DFT results

crystal; symmetry; theory; result
Zn4Rh4Ba3; I-43m, No. 217; r²SCAN; "colour CIELAB (L*) 79; colour CIELAB (a*) -2; colour CIELAB (b*) -1; colour CIELAB (C*) 2"
potassium dihydrogen phosphate (KH2PO4); Fdd2, No. 43; r²SCAN; distance to the next valence band 0.00 eV
LiBa2GaSe4; P21/m; r2SCAN+rVV10; "field gradient Vzz (Li) -0.115 ×10²¹ V/m²; field gradient's asymmetry (Li) 0.07; quadrupole coupling size (Li) 0.111 MHz; highest NQR line (Li) 0.055 MHz; field gradient Vzz (Ga) 1.26 ×10²¹ V/m²; field gradient's asymmetry (Ga) 0.59"
CrSrAtO6; P312, No. 149; r²SCAN; "hole mass (in the ab plane) 2.9 m_e; hole mass (along c) 42 m_e"
PuTl3Br6; P2_1/c, No. 14; r2SCAN+U; "nearest neighbours (Pu–Br) 2.88 Å; nearest neighbours (Tl–Br) 3.27 Å"
ScRuIrGa; Pmmm; r²SCAN; "nearest neighbours (Ir–Ga) 2.67 Å; nearest neighbours (Sc–Ru) 2.67 Å"
Pd6MgTe2; P-62m, No. 189; r²SCAN; computed band gap with spin-orbit coupling 0.00 eV
Pt4IrNi4; I4/mmm, No. 139; r²SCAN; "mean Bader charge (Ni) 0.39 e; mean Bader charge (Ir) -0.17 e; mean Bader charge (Pt) -0.35 e"